Calculated properties

r2SCAN gives tetragonal MoNi₆Al (P4/mmm) a D(EF) of 0.81 per eV per atom.